First-principles data

* Zn$_{3}$SeS$_{2}$ [#9]: r2SCAN strongest Raman line 179 cm-1, strongest Raman line percent of area 42, strongest Raman line efficiency 38 ×10⁻⁹ per cm per sr, total Raman efficiency 92 ×10⁻⁹ per cm per sr, mean electronic permittivity 5.76
* Ba$_{3}$Ga$_{2}$N$_{4}$ [#52], conduction-band electrons: r²SCAN + SOC Seebeck coefficient at 300 K (doping 1e+18 per cm³) -384 μV/K, Seebeck coefficient at 300 K (doping 1e+19 per cm³) -196 μV/K, Seebeck coefficient at 300 K (doping 1e+20 per cm³) -62 μV/K
* magnesium orthotellurate (Mg$_{3}$TeO$_{6}$) [#148], at 600 K: r2SCAN median free path (heat carriers) 18 nm, median speed (heat carriers) 4.1 km/s, median lifetime (heat carriers) 3.9 ps
* calcium hafnate (CaHfO$_{3}$) [#148], at 300 K: r2SCAN lattice thermal conductivity (a) 11 W/(m K), lattice thermal conductivity (b) 11 W/(m K), lattice thermal conductivity (c) 7.9 W/(m K)
* FeIn$_{2}$PuO$_{8}$ [#65]: r²SCAN+U mean phonon frequency (Fe) 213 cm-1, mean phonon frequency (In) 168 cm-1, mean phonon frequency (Pu) 177 cm-1, mean phonon frequency (O) 399 cm-1
* Sc3TlC [Pm-3m], holes: r²SCAN + SOC (remark: The undoped crystal's own electrons and holes change the coefficient by 10 μV/K or more up to 10²⁰ per cm³ at 300 K, up to 10²⁰ at 600 K and up to 10²¹ at 900 K, and the second set's often at heavier doping and lower temperature too. Those values, of which some even have their sign reversed, hang on the overlap, and on giving electrons and holes the same relaxation time. r2SCAN can close a real gap. HSE06 gives these bands no gap) Seebeck coefficient at 300 K (doping 1e+18 per cm³) -32 μV/K, Seebeck coefficient at 300 K (doping 1e+19 per cm³) -24 μV/K, Seebeck coefficient at 300 K (doping 1e+20 per cm³) 59 μV/K, Seebeck coefficient at 300 K (doping 1e+21 per cm³) 61 μV/K
* Sr$_{3}$Ti$_{2}$VO$_{9}$ [#12]: r²SCAN+U calculated least direct gap 0.77 eV
* Ca$_{2}$CrNbO$_{6}$ [#14], at 300 K: r²SCAN+U frequency below which heat is carried in 100 nm grains (50%) 100 cm-1, frequency below which heat is carried in 100 nm grains (90%) 298 cm-1
* potassium hydrogen cyanamide (CHKN$_{2}$) [#19]: r²SCAN and r²SCAN+rVV10 (remark: signs depend on the cell's orientation) ions' part of the Pockels coefficient (r41) 0.44 pm/V, ions' part of the Pockels coefficient (r63) 0.43 pm/V, ions' part of the Pockels coefficient (r52) 0.42 pm/V
* ordered Hg$_{0.5}$Cd$_{0.5}$Se [#160]: r²SCAN+rVV10 vibrational free energy (50 K) 18 meV/atom, vibrational free energy (100 K) 9 meV/atom, vibrational free energy (200 K) -24 meV/atom, vibrational free energy (298 K) -67 meV/atom, vibrational free energy (600 K) -246 meV/atom, vibrational free energy (1000 K) -542 meV/atom
* Ba$_{5}$Cd$_{2}$Sb$_{4}$O$_{2}$ [#12]: r²SCAN+rVV10 (remark: has imaginary modes) most imaginary phonon frequency -18 cm-1
* lithium monosilicide (LiSi) [#88], conduction-band electrons: r²SCAN + SOC (remark: The undoped crystal's own electrons and holes change the coefficient by 10 μV/K or more up to 10¹⁹ per cm³ at 300 K, up to 10²⁰ at 600 K and up to 10²⁰ at 900 K, and the second set's often at heavier doping and lower temperature too. Those values hang on the gap, and on giving electrons and holes the same relaxation time. r2SCAN usually makes a gap too narrow. HSE06 gives these bands a gap of 0.23 eV) highest power factor over relaxation time (with a coefficient of at least 100 microvolt per K, 300 K) 13 ×10¹⁰ W/(m K² s)
* Sr2ZnO3 [Pnma], electrons: HSE06 + SOC Seebeck coefficient at 300 K (doping 1e+18 per cm³) -356 μV/K, Seebeck coefficient at 300 K (doping 1e+19 per cm³) -171 μV/K, Seebeck coefficient at 300 K (doping 1e+20 per cm³) -49 μV/K
* Ba$_{2}$SnS$_{4}$ [#40]: r²SCAN+rVV10 and r²SCAN (remark: signs depend on the cell's orientation) piezoelectric stress coefficient (e15) -0.39 C/m², piezoelectric stress coefficient (e24) 0.10 C/m², piezoelectric stress coefficient (e31) -0.30 C/m², piezoelectric stress coefficient (e32) -0.04 C/m², piezoelectric stress coefficient (e33) 0.25 C/m²
* ZnIrF$_{6}$ [#148]: r2SCAN energy above hull 0.0 meV/atom, cohesive energy 3.75 eV/atom, density 6.21 g/cm³, formation energy with spin-orbit coupling -2.044 eV/atom, cohesive energy with spin-orbit coupling 3.69 eV/atom
* NaBaP [#189]: HSE06 + SOC undoped conductivity over relaxation time (a, 900 K) 0.00015 ×10¹⁸ per Ω m s, undoped conductivity over relaxation time (c, 900 K) 0.00049 ×10¹⁸ per Ω m s